ordered Rb0.5Na0.5ZnBr3 [C2/c] / r2SCAN+rVV10 / hole effective mass at 7 degrees from the crystallographic a direction 5.0 m_e / effective mass of holes at 7° to the ab-plane normal 16 m_e / effective hole mass parallel to b 26 m_e
K2Na4Ge2O7 [P21] / r²SCAN / V/N 15 Å3/atom
KIrPtGe2 [I-4m2] / r²SCAN / heat of formation -0.5 eV/atom
SrGa2Al2 [I4/mmm] / r²SCAN / mean ε2 over 800–2500 nm (interband only, no Drude term) 20
C4H8Br2O2Zn [P21/c] / r2SCAN+rVV10 / dE_g/dP 13.5 meV/GPa / calculated V(dE_g/dV) -0.18 eV / modulus of hydrostatic compression 13.6 GPa
YbNb(BO3)2 [R-3] / r²SCAN / average Bader volume per Yb atom 13.6 Å3 / average Bader volume per Nb atom 11.2 Å3 / average Bader volume per B atom 1.6 Å3 / average Bader volume per O atom 13.8 Å3
RhIr2Cu [C2/m] / r²SCAN / second-order elastic constant C46 33.4 GPa
MgVO3 [Cmcm] / r2SCAN+U / second-order elastic constant C11 233 GPa / second-order elastic constant C12 79.3 GPa / second-order elastic constant C13 35.9 GPa / second-order elastic constant C22 194 GPa / second-order elastic constant C23 85.8 GPa / second-order elastic constant C33 248 GPa
IrZn3 [P63/mmc] / r²SCAN / DOS at the Fermi level 0.34 per eV per atom
KCaPu2Br8 [P2/m] / HSE / calculated band gap 0.1 eV
ScHfFeCo [P4mm] / r²SCAN / V/N 15 Å3/atom
LaYCl6 [R-3] / r2SCAN+rVV10 / per-atom electron population of the occupied La(5d) states 1.5 / per-atom electron population of the occupied La(4f) states 0.2 / mean energy of the filled lanthanum 4f states measured from the valence band edge -0.76 eV / per-atom electron population of the occupied Y(4d) states 1.6 / per-atom electron population of the occupied Cl(3p) states 5.4 / mean energy of the filled chlorine 3p states measured from the valence band edge -1.02 eV
BaLaZnRuO6 [I-4] / r²SCAN / hole effective mass in the ab plane 5.7 m_e / effective hole mass along the crystallographic c axis 3.1 m_e
HgP2 [Pna21] / r²SCAN / effective hole mass along the crystallographic c axis 0.44 m_e / hole mass along the a-axis 0.51 m_e / effective hole mass parallel to b 0.52 m_e
LaInGeS4 [P21] / r2SCAN+rVV10 / dE_g/dP -193 meV/GPa / calculated V(dE_g/dV) 4.10 eV / calculated volume deformation potential of the minimum direct band gap 0.88 eV / modulus of hydrostatic compression 21.2 GPa
Sc2HBr3 [C2/m] / r2SCAN+rVV10 / degree of transport spin polarisation 100 %
K3Ga2Sb2 [Immm] / r2SCAN+rVV10 / calculated band gap 0.0 eV
RbCuPaTe3 [Cmcm] / r2SCAN+rVV10 / a-axis electron effective mass 3.9 m_e / electron effective mass along the b axis 9.7 m_e / electron effective mass me* along the c direction 10 m_e
Cs2U3S8 [C2/m] / r2SCAN+rVV10 / net magnetization 0.2 μB/atom
KCe2Cl4F3 [Cmmm] / r2SCAN+U shifted to the HSE06 gap / optical absorption edge at 1 μm⁻¹ (direct transitions only) 6.52 eV / calculated blueshift of the absorption onset from the bandgap 1.81 eV / optical absorption edge at 10 μm⁻¹ (direct transitions only) 7.48 eV / direct absorption coefficient at 589 nm 0.00 per μm / η_max of an ideal 0.5 μm thick solar cell (direct transitions only) 0.0 %
SrPdSn4 [Cmcm] / r²SCAN / unsigned quadrupole coupling constant (QCC) of Pd 22.7 MHz / maximum palladium nuclear quadrupole resonance (NQR) frequency 6.79 MHz
YbCuSb [P63/mmc] / r²SCAN / L* (CIELAB colour) 78 / CIELAB a* (+ red, − green) -4 / CIELAB b* 1 / chroma C* 4
KYGeSe4 [P21] / r2SCAN+rVV10 / minimum Ge–Se interatomic distance 2.32 Å / minimum Y–Se interatomic distance 2.91 Å / minimum K–Se interatomic distance 3.28 Å
Dy2OS2 [P21/c] / r²SCAN / electron effective mass 2.30 m_e
Ga4BiAs3 [P-43m] / r2SCAN+rVV10 / imaginary part of the dielectric constant due to interband transitions at 3 eV 12 / imaginary part of the dielectric constant due to interband transitions at 5 eV 12
Li(O2)4 [R-3m] / r2SCAN+rVV10 / L* (CIELAB colour) 33 / CIELAB a* (+ red, − green) -3 / CIELAB b* -17 / chroma C* 17
Ba6Y3Cu9O20 [Pmmm] / HSE / calculated band gap 0.0 eV
Ca5Al2Sb6 [Pbam] / r2SCAN+rVV10 / second-order elastic constant C44 26.2 GPa / second-order elastic constant C55 21.7 GPa / second-order elastic constant C66 31.7 GPa
SrIn2GeSi [P3m1] / r²SCAN / incompressibility 50 GPa
Rb2AsF6 [Fm-3m] / r²SCAN / per-atom electron population of the occupied Rb(4p) states 6.0 / mean energy of the filled rubidium 4p states measured from the valence band edge -10.60 eV / per-atom electron population of the occupied As(4s) states 1.3 / mean energy of the filled arsenic 4s states measured from the valence band edge -9.16 eV / per-atom electron population of the occupied As(4p) states 1.1 / mean energy of the filled arsenic 4p states measured from the valence band edge -7.76 eV
MgRh2Zn3 [P21/m] / r²SCAN / second-order elastic constant C11 216 GPa / second-order elastic constant C12 125 GPa / second-order elastic constant C13 79.7 GPa / second-order elastic constant C22 189 GPa / second-order elastic constant C23 96.2 GPa / second-order elastic constant C33 226 GPa
ThMg2 [Fd-3m] / r²SCAN / reflectance at 450 nm 75 % / reflectance at 550 nm 80 % / reflectance at 633 nm 73 % / reflectance at 650 nm 71 %